DFT results

HfAgNiAl [#186] by HSE06 -> density of states within about 0.2 eV of the Fermi level 0.439 states/eV per atom
ordered MgS$_{0.25}$Te$_{0.25}$Se$_{0.5}$ [No. 38] by HISS -> volume 26.9 Å³/atom
Nb$_2$Fe [#164], at the lattice parameters of Nb$_2$Ru by MACE-MPA-0 (machine-learned potential) -> lowest optical phonon at the zone centre (negative if imaginary) 139.7 cm⁻¹
LuBiO2 [R-3m] by HSE06 -> volume 17.6 Å³/atom
BaSe$_2$S [#113] by PBEsol -> lowest optical phonon at the zone centre (negative if imaginary) 62.95 cm⁻¹
TiSn2S5Se [P3m1] by mTASK -> hole mass (harmonic mean over directions) 0.270 m_e
Zr$_2$CTe [#194], at the lattice parameters of Zr$_2$BTe by HSE06 -> density of states within about 0.2 eV of the Fermi level 0.199 states/eV per atom
NbVRuC [P-3m1] by PBEsol -> density of states within about 0.2 eV of the Fermi level 0.734 states/eV per atom, shear modulus (Hill average) 78.52 GPa, Young's modulus (Hill average) 214.1 GPa, elastic constant C11 407.4 GPa, elastic constant C12 196.4 GPa, elastic constant C13 166.1 GPa
MoHf3CN3 [Amm2, No. 38] by MACE-MPA-0 (machine-learned potential) -> volume 11.5 Å³/atom
BaSrSn$_2$N$_4$ [#82], +0.5% [110] uniaxial strain by r2SCAN+rVV10 -> energy relative to the unstrained cell 0.052 meV/atom, uniaxial stress, positive in tension 0.190 GPa
SrCr$_2$C$_2$ [#139], (001) biaxial strain, ε = +0.5% by r²SCAN -> density of states within about 0.2 eV of the Fermi level 0.417 states/eV per atom, spin polarisation near the Fermi level 22.80 %, largest spin moment on one atom 1.864 μB, energy relative to the unstrained cell 0.148 meV/atom, mean in-plane stress, positive in tension 0.841 GPa
rock-salt ZrN [#225] by AM05 -> density of states within about 0.2 eV of the Fermi level 0.319 states/eV per atom, mean Fermi velocity 10.59 10⁵ m/s
In4GaAlP2As4 [P1] by PBEsol -> hole mass (harmonic mean over directions) 0.111 m_e, shear modulus (Hill average) 31.96 GPa, Young's modulus (Hill average) 82.09 GPa, highest zone-centre vibration of the computed cell 375.4 cm⁻¹, energy of mixing from Ga5AlP2As4 and In5AlP2As4 in the R3 structure 6.829 meV/atom, Poisson's ratio (Hill average) 0.284
ordered ZnS$_{0.8}$Se$_{0.2}$ [#160] by MACE-MPA-0 (machine-learned potential) -> bulk modulus 67 GPa
L12 HfIr$_3$, sheared by +2.25% between the [001] and [110] axes by r²SCAN -> lowest optical phonon at the zone centre (negative if imaginary) 125.3 cm⁻¹
cubic double perovskite Sr$_2$AlTaO$_6$ by RPA@r2SCAN -> formation energy -3.39 eV/atom
ordered MgS$_{0.5}$Se$_{0.5}$ [#115], at the lattice parameters of Pt$_2$SSe by MN12-SX -> theoretical band gap 0.66 eV
Ag$_4$Zn$_2$InGa [#65] by PET-MAD-S 1.6 (machine-learned potential) -> formation energy 0.01 eV/atom
half-Heusler TaIrGe by r²SCAN -> formation energy -0.72 eV/atom
BeHg$_6$Te$_7$ [#160] by PET-OMAD-S (machine-learned potential) -> volume 32.8 Å³/atom
BaLa2Pt [R3m] by HSE06 -> lowest optical phonon at the zone centre (negative if imaginary) 26.45 cm⁻¹
In3GaN2As2 [Amm2] by PBEsol (remark: without LO-TO splitting) -> highest zone-center phonon 454 cm-1
MoCuAl4 [I4/mmm] by PET-MAD-S 1.6 (machine-learned potential) -> shear modulus (Hill average) 53.39 GPa, Young's modulus (Hill average) 134.5 GPa, elastic constant C11 121.0 GPa, elastic constant C12 79.63 GPa, elastic constant C13 50.16 GPa, elastic constant C33 258.9 GPa
ordered ZrS$_{0.5}$Se$_{0.5}$Te [No. 156] by r2SCAN+SOC -> density of states within about 0.2 eV of the Fermi level 0.404 states/eV per atom
ordered Ba$_{0.8}$Ca$_{0.2}$Te [#166] by r2SCANh -> theoretical band gap 2.36 eV
Zn$_5$Se$_3$STe [#8], (001) biaxial strain, ε = -1% by r²SCAN -> longest distance from S to its first shell of neighbours 2.378 Å, strain normal to the (001) plane 1.080 %
Ti$_3$V$_3$C$_2$N$_4$ [#156] by PBEsol -> bulk modulus 311 GPa
IrPS [P213], +1.2% uniaxial strain along [001] by LDA -> theoretical band gap 1.74 eV
Rb$_2$CaCl$_2$I$_2$ [#139] by r2SCAN+D3(BJ) -> theoretical band gap 4.89 eV
BeLiVO$_4$ [#82], (100) biaxial strain, ε = +2.25% by SevenNet-0 (machine-learned potential) -> volume 12.0 Å³/atom
Sr$_3$ZnO$_4$ [#65] by rigid-ion Morse (force field) (remark: doubtful: it relaxed to a cell whose proportions differ from the given one's by over 8%) -> bulk modulus 73 GPa
MgSc2Ir [P4/mmm], on the lattice of MgSc2Ni by r²SCAN -> resistivity at 300 K 39.4 μΩ cm